We ran PBEsol+DMFT on CaNiSi2 (Cmcm) and found that its largest lasting moment of a d shell in the paramagnet is 0.034 μB, its largest instantaneous moment of a d shell is 0.950 μB and its mass enhancement of the quasiparticles is 1.069.
When Sn substituting for As in Fe2Ni9As (P4/mmm) (1 in 4) is calculated with PBEsol+DMFT, the largest lasting moment of a d shell in the paramagnet is 2.568 μB and the largest instantaneous moment of a d shell is 2.780 μB.
We ran PBEsol+DMFT on the (110) CrRuIrGa surface (No. 216) (d<sub>slab</sub> = 8.4 Å) (remark: not the ground state) and found that its largest lasting moment of a d shell in the paramagnet is 2.983 μB and its largest instantaneous moment of a d shell is 3.336 μB.
We ran PBEsol+DMFT on the (110) FeIr<sub>8</sub> surface (No. 139) (d<sub>slab</sub> = 11.4 Å) and found that its largest lasting moment of a d shell in the paramagnet is 1.178 μB, its largest instantaneous moment of a d shell is 2.160 μB and its mass enhancement of the quasiparticles is 1.345.
We ran PBEsol+DMFT on the (001) Hf<sub>6</sub>Fe<sub>5</sub>Co surface (No. 71) (d<sub>slab</sub> = 6.6 Å) and found that its largest lasting moment of a d shell in the paramagnet is 0.624 μB, its largest instantaneous moment of a d shell is 1.827 μB and its mass enhancement of the quasiparticles is 1.631.
When the (100) surface of MoPtNi2 (I-4m2) (3.6 Å film) is calculated with PBEsol+DMFT, the largest lasting moment of a d shell in the paramagnet is 0.355 μB, the largest instantaneous moment of a d shell is 1.893 μB and the mass enhancement of the quasiparticles is 1.438.
When the (101) YMnGe surface (No. 129) (d<sub>slab</sub> = 10.3 Å) is calculated with PBEsol+DMFT, the largest lasting moment of a d shell in the paramagnet is 2.521 μB and the largest instantaneous moment of a d shell is 2.980 μB.
We ran PBEsol+DMFT on Hf<sub>2</sub>FeIr (No. 123) and found that its largest lasting moment of a d shell in the paramagnet is 0.870 μB and its largest instantaneous moment of a d shell is 1.847 μB.
When a substitutional indium impurity at the iron site (In<sub>Fe</sub>) (next to 3 Fe and 5 Si) in Fe<sub>11</sub>Si<sub>5</sub> (No. 221) (9.09% In-doped) is calculated with PBEsol+DMFT, the largest lasting moment of a d shell in the paramagnet is 2.361 μB and the largest instantaneous moment of a d shell is 2.606 μB.
We ran PBEsol+DMFT on the (100) CoSn<sub>4</sub> surface (No. 125) (d<sub>slab</sub> = 12.4 Å) and found that its largest lasting moment of a d shell in the paramagnet is 0.202 μB, its largest instantaneous moment of a d shell is 1.370 μB and its mass enhancement of the quasiparticles is 1.207.
When a neutral Fe-on-Zn antisite in WFe4Zn (F-43m) (24-atom cell) is calculated with PBEsol+DMFT, the largest lasting moment of a d shell in the paramagnet is 2.224 μB and the largest instantaneous moment of a d shell is 2.592 μB.
We ran PBEsol+DMFT on La<sub>2</sub>PdZnO<sub>6</sub> (No. 148) and found that its largest lasting moment of a d shell in the paramagnet is 0.000 μB and its largest instantaneous moment of a d shell is 1.104 μB.
When a substitutional zinc impurity at the iron site (Zn<sub>Fe</sub>) in Ta<sub>4</sub>FeP (No. 124) (1 out of 4) is calculated with PBEsol+DMFT, the largest lasting moment of a d shell in the paramagnet is 0.238 μB and the largest instantaneous moment of a d shell is 1.745 μB.
We ran PBEsol+DMFT on a substitutional oxygen impurity at the fluorine site (O<sub>F</sub>) (site 1 of 3) in NiBiF<sub>5</sub> (No. 15) (1 out of 20) (remark: not the ground state) and found that its largest lasting moment of a d shell in the paramagnet is 1.928 μB and its largest instantaneous moment of a d shell is 1.946 μB.
When a neutral nickel vacancy defect (Vac<sub>Ni</sub>) in Mo<sub>2</sub>CoNi (No. 123) (32 atoms per supercell) is calculated with PBEsol+DMFT, the largest lasting moment of a d shell in the paramagnet is 0.398 μB and the largest instantaneous moment of a d shell is 1.768 μB.
When the (110) MgRh<sub>2</sub>Al surface (No. 123) (d<sub>slab</sub> = 4.2 Å) is calculated with PBEsol+DMFT, the largest lasting moment of a d shell in the paramagnet is 0.091 μB, the largest instantaneous moment of a d shell is 1.047 μB and the mass enhancement of the quasiparticles is 1.170.